YKFr2At6 [#225] | r2SCAN+SOC | spin splitting ΔE_VB 0.00 meV | VB spin-splitting coefficient α 0.00 eV Å | CB spin splitting 0.00 meV | CB spin-splitting coefficient α 0.00 eV Å
ZnCa2Ge [#11] | DFT-r2SCAN | real dielectric function ε_1(633 nm) -1.8 | dielectric loss factor ε″ at 633 nm wavelength 21
Ga2K3As2 [#71] | r2SCAN+rVV10 | n(K 3p) per atom summed over filled states 6.0 | occupied K 3p band center relative to the Fermi level -15.23 eV | n(Ga 4s) per atom summed over filled states 1.1 | occupied Ga 4s band center relative to the Fermi level -7.10 eV | n(Ga 4p) per atom summed over filled states 2.2 | n(As 4s) per atom summed over filled states 1.6
Zn7Ir5Ca [#44] | DFT-r2SCAN | nearest-neighbour bond length d(Ir–Zn) 2.54 Å | nearest-neighbour bond length d(Ca–Zn) 2.82 Å
LiMg(SO4)F [P-1] | DFT-r2SCAN | conduction-band effective mass 0.57 m_e
Ti3CrLi4S8 [#8] | DFT-r2SCAN | electron DOS mass m_de 1.7 m_e | N_C (300 K) 5.8e+19 cm^-3 | separation between the lowest conduction band and the next one of the same spin 0.11 eV | hole mass 2.2 m_e | m*_DOS,h 3.2 m_e | N_V (300 K) 1.4e+20 cm^-3
CuSrGe [#187] | DFT-r2SCAN | Sr-4d N(E_F) per eV per Sr atom 0.44 | Cu-3d N(E_F) per eV per Cu atom 0.20 | Ge-4s N(E_F) per eV per Ge atom 0.021 | Ge-4p N(E_F) per eV per Ge atom 0.99
Mn2C3O9 [#1] | DFT-HSE06 | calculated band gap 2.38 eV
ZnRh9V2 [#123] | DFT-r2SCAN | bulk modulus 256 GPa
Mg2Sr3P4 [#12] | r2SCAN+SOC | spin splitting ΔE_VB 0.00 meV | VB spin-splitting coefficient α 0.00 eV Å | CB spin splitting 0.00 meV | CB spin-splitting coefficient α 0.00 eV Å
CuPdFe [#12] | DFT-r2SCAN | μ_Fe 3.21 μ_B | μ_Pd 0.24 μ_B | μ_Cu 0.07 μ_B
La2Co2In [Cmmm] | DFT-r2SCAN | plasma frequency 2.79 eV | Fermi-surface rms average of v_F 4.01 ×10⁵ m/s | figure of merit ρ_0λ 27.1 ×10⁻¹⁶ Ω m² | minimum plasma energy ħω_p 1.81 eV | maximum plasma frequency 3.34 eV | best-axis ρλ 19.4 ×10⁻¹⁶ Ω m²
Ir2RhMo [#38] | DFT-r2SCAN | nearest-neighbour bond length d(Rh–Ir) 2.69 Å | Ir–Ir nearest-neighbor distance 2.70 Å | nearest-neighbour bond length d(Mo–Ir) 2.70 Å | nearest-neighbour bond length d(Mo–Rh) 2.70 Å
Nb4GaTe6Se2 [#44] | r2SCAN+rVV10 | ⟨V_Bader⟩(Ga) 17.7 Å3 | ⟨V_Bader⟩(Nb) 15.5 Å3 | ⟨V_Bader⟩(Te) 33.6 Å3 | ⟨V_Bader⟩(Se) 28.5 Å3
MgCa2Ba2 [#139] | DFT-r2SCAN | abs(C_Q) for Ca 0.190 MHz | highest nuclear quadrupole resonance frequency of calcium 0.041 MHz | EFG tensor eigenvalue V_zz for Mg 0.08 ×10²¹ V/m² | asymmetry parameter η of the Mg EFG tensor 0.00 | abs(C_Q) for Mg 0.379 MHz | highest nuclear quadrupole resonance frequency of magnesium 0.114 MHz
Ga9Tl3O2S13 [#174] | DFT-r2SCAN | nearest-neighbour bond length d(Ga–O) 1.89 Å | nearest-neighbour bond length d(Ga–S) 2.23 Å | nearest-neighbour bond length d(Tl–S) 3.36 Å